Computed values

DD-r²SCAN gives W on Ga's site in beta-Ga2O3 (C2/m) (on the Ga site with 6 O neighbours at a mean 2.00 Å, net spin 1 μB at charge +2 and 2 μB at charge +1) (remark: the carrier changes its orbital on the way; the host also self-traps holes; such barriers missed their lab check, and real ones can be far lower) a Marcus capture barrier (hole capture at charge +1) of 1.36 eV. PBE0-D3(BJ) on r²SCAN+rVV10 geometries predicts that the reaction Sc-O + H2O → Sc-OH + H-O of one molecule with one Sc-O bond in Sc<sub>2</sub>O<sub>3</sub> (amorphous) (one typical site: 2.14 Å bond, attacked Sc with 6 O neighbors, leaving O with 4 Sc neighbors, angles to the bond 97°, 98° and 118°) (remark: barely checked against measurements; a learned potential made the glass; other bonds change too; probably about 0.2 eV too low, to judge by coupled cluster on molecules; the search is unsure in glasses with a metal; the attacked bond doesn't fully break) has a transition-state energy (relative to the free gas and the empty glass) of 1.63 eV and an activation barrier (from the molecule's lowest state beside the bond) of 0.20 eV. r2SCAN predicts that an O atom (bonded to 1 Ga and 2 Zn; 2.78 Å from the defect) at an O vacancy (charge +2; the missing O was bonded to 1 Ga and 3 Zn; nearest metals Ga at 2.5 Å, Zn at 2.6 Å, Zn at 2.7 Å, Zn at 2.8 Å and Ga at 3.6 Å) in amorphous Ga-Zn-O with Ga:Zn = 1:1 (remark: not checked against measurements; a learned potential made the glass; includes a lasting rearrangement of the glass; without the cell's charged background, about 0.2 eV higher per unit of positive charge; with the core hole its sign may differ) has an initial-state O 1s binding-energy shift (relative to its element's mean in the defect-free film) of 0.02 eV and an initial-state O 1s binding-energy shift (relative to the same atom without the defect) of 0.66 eV. r²SCAN+rVV10 gives the surface formed by adsorbing 1.6 HF per nm² on fluorinated rutile SnO<sub>2</sub>(110) with terminal and bridging F coverages of 4.7 and 4.7 nm⁻², respectively (1.29 nm² surface cell) (remark: sensitive to the slab's thickness) a mean Bader charge (added H bonded to 1 F) of 0.75 e and a mean H-F bond length (added H bonded to 1 F) of 0.940 Å. ωB97M-V//ωB97X-D3(BJ) gives the gas-phase dissociation Rh(C5Me5)(CO)⁺ → Rh(CO)⁺ + C5Me5 (remark: not checked against measurements) a dissociation energy at 0 K of 4.52 eV. r2SCAN gives interstitial O diffusion in hcp elemental ruthenium (P6<sub>3</sub>/mmc, hexagonal) (path: the lowest for long-range travel along one line) (remark: the same calculation in PBEsol missed its lab check) a lowest principal value of the saddle's elastic dipole less the ground state's orientation average (positive if it expands the crystal) of -20.9 eV, a middle principal value of the saddle's elastic dipole less the ground state's orientation average (positive if it expands the crystal) of 9.6 eV and a highest principal value of the saddle's elastic dipole less the ground state's orientation average (positive if it expands the crystal) of 9.6 eV. PBEsol gives the band of the O-H stretch of hydrogen-bonded OH bonded to two Hf (one mode per cell) at the reacting site after the step O-H* + HfCl4 → O-HfCl3* + HCl on hydroxylated monoclinic HfO2(-111), with 2.3 terminal OH and 2.3 bridging OH per nm² (1.3 nm² cell) (remark: not checked against measurements; the product may have lower forms; rough, from few k-points) an infrared intensity (per cell, summed over both in-plane directions) of 2700 km/mol. HSE06 predicts that Se on a lattice site (Se<sub>C</sub>) in carbon (C) (Fd-3m, cubic) has a highest stable charge of 2 e and a lowest stable charge of -1 e. rev-vdW-DF2//r²SCAN+rVV10 predicts that the reaction MoO2Cl2 → MoO2Cl* + Cl* (dissociative adsorption) on bare Ni(111) (0.83 nm² cell) (remark: not checked against measurements; a more strongly bound state lies off this path) has an adsorption energy before reaction (negative if bound) of -1.61 eV. transition-state theory on optB88-vdW//r²SCAN+rVV10 (no better than guessing on published processes) predicts that the initial uptake of tetrakis(dimethylamido)molybdenum with no inhibitor on wurtzite CoO(0001) with 5.7 bridging OH per nm² (a model of cobalt's native oxide) versus amorphous SiO2 with 4.1 OH per nm² (10 Pa precursor partial pressure) (remark: r2SCAN+rVV10 missed its lab check on sticking probabilities; first steps on ideal surfaces, not a film's selectivity; one patch of a glass that a learned potential made; the slab has a lower form; this approach missed its lab check on selectivity; this method nearly closes the oxide's gap; uptake on SiO2 may be too high) has a log10 of the uptake rate on oxidised Co over that on SiO2 (150 °C) of 0.0, a log10 of the uptake rate on oxidised Co over that on SiO2 (250 °C) of 0.0 and a log10 of the uptake rate on oxidised Co over that on SiO2 (350 °C) of 0.0. transition-state theory on rev-vdW-DF2//r²SCAN+rVV10 gives the reaction [C4H9S]* + Ru(dmbd)(CO)3 → [C4H9S]Ru(dmbd)(CO)2* + CO (Ru(dmbd)(CO)3 = tricarbonyl(2,3-dimethylbutadiene)ruthenium) at a full inhibitor layer of butanethiol (bound by BuSH → C4H9S* + ½ H2; 6.1 per nm²), less one molecule per cell, on Cu(111) (clean surface) (1.48 nm² surface unit cell, gas-phase pressure of 10 Pa) (remark: not checked against measurements; a higher saddle may lie on the way; a spectator ligand has slipped on or left its metal; with estimated vibrations) a log10 of the rate constant of the reaction from the adsorbed state in s⁻¹ (250 °C) of -24.2. r²SCAN+rVV10 gives the reaction Hf-O + H2O → Hf-OH + H-O of one molecule with one Hf-O bond in HfAl<sub>2</sub>O<sub>5</sub> (amorphous) (at one 2 Å bond picked as typical, with the attacked Hf bonded to 7 O, and the leaving O to 1 Al and 2 Hf at angles of 103° and 121° to the bond, with the molecule beside it, before it reacts) (remark: a learned potential made the glass) a Bader charge of the attacked Hf of 2.63 e, a Bader charge of the leaving O of -1.42 e, a Bader charge of the molecule's O of -1.34 e and a Bader charge of the transferred H of 0.64 e. LAK on r²SCAN geometries predicts that a Zn atom (neighbours O at 2.05, 2.11, 2.13, 2.13 and 2.15 Å; nearest metal In at 2.92 Å; 2.95 Å from the defect) at interstitial H (charge +1; as a hydroxyl; nearest metals Zn at 2.7 Å, In at 2.7 Å, In at 2.9 Å, Zn at 3.0 Å and In at 3.2 Å) in amorphous In-Zn-O with In:Zn = 2:1 (remark: such values missed their lab check; a learned potential made the glass) has a quadrupole coupling C_Q of ⁶⁷Zn of 16.4 MHz and a field-gradient asymmetry η of 0.32. LAK ΔSCF on r²SCAN geometries gives an O atom (neighbours Ga at 1.90 Å (which has 5 O), In at 2.16 Å (5 O), In at 2.17 Å (6 O); 3.92 Å from the defect) at an O vacancy (charge 0; the missing O was bonded to 1 In and 2 Ga; nearest metals Ga at 1.4 Å, Ga at 1.7 Å, In at 2.3 Å, Ga at 3.5 Å and Zn at 3.6 Å) in amorphous phase of In-Ga-Zn-O with 2:3:1 cation stoichiometry (remark: not checked against measurements; a learned potential made the glass) a core-level O 1s binding-energy shift (relative to its element's mean in the defect-free film) of -0.39 eV. r²SCAN+rVV10 gives the otherwise clean, siloxane-terminated (0001) surface of α-quartz SiO<sub>2</sub> at an adsorbed HBr coverage of 1.4 nm⁻² (1.44 nm² surface cell) (remark: a rebuilt layer, which a real surface needn't reach; from a provisional projection) a mean ICOHP of the intact back bonds to Si before the modification (surface O bonded to 1 H of the added atoms) of -8.95 eV and a mean ICOHP of the intact back bonds to Si after the modification (surface O bonded to 1 H of the added atoms) of -9.45 eV. r2SCAN predicts that cleavage through a sheet of Cu on Pt sites in the (111) plane of platinum (Pt) (Fm-3m, cubic) (3.72 Cu atoms/nm² (1 per 4 primitive surface cells), charge-neutral supercell, cleaved between atomic layers 2.27 Å apart) (remark: this method missed its lab check; a lower, probably false magnetic state was set aside) has a change in the relaxed work of separation per Cu atom (its segregation energy from the crystal to the new surface, negative if it embrittles) of 0.43 eV and a relative change in the relaxed work of separation (from the pure crystal's) of 7.5 %.